Computed values

monoclinic NiCuAg<sub>2</sub>F<sub>6</sub> (P2<sub>1</sub>/c, no. 14)
functional: r2SCAN+U
K/G: 3.32
longitudinal wave velocity: 4.38 km/s
transverse acoustic velocity: 2.03 km/s
mean acoustic wave velocity: 2.29 km/s
Debye temperature T<sub>D</sub>: 295 K
minimum lattice thermal conductivity: 0.88 W/m·K

tetragonal Cs<sub>3</sub>SbBr<sub>6</sub> (P4<sub>2</sub>/m, no. 84)
functional: r2SCAN+rVV10
NN Sb–Br separation: 2.80 Å
NN Cs–Br separation: 3.57 Å